Calculated properties

Task: estimate the r2SCAN+rVV10 result for Na3Pr2TmSe6 (C2/m).
Answer: me* 0.51 m0

Q: What does r2SCAN+rVV10 give for RbCuI2Br6 (P-1)?
A: The me* is 1.30 m0.

Q: What does r2SCAN+rVV10 give for AcPtBr (P-3m1)?
A: The me* is 1.70 m0.

Q: What does DFT (r2SCAN) give for Rb2U3OsO12 (C2/m)?
A: The me* is 16.00 m0.

Task: estimate the r2SCAN+U result for ZnMn3O(PO4)3 (P21/m).
Answer: me* 1.30 m0

Q: What does DFT (r2SCAN) give for CsPdP2O7 (C2)?
A: The me* is 5.70 m0.

Measurements on TiO2 (anatase, I41/amd) find an electron mass of 1 m_e (single crystal).
Task: estimate the DFT (r2SCAN) result for titanium dioxide-B.
Answer: me* 2.30 m0

Task: estimate the r2SCAN+U result for ZnFeSi4O10 (P4/ncc).
Answer: me* 0.86 m0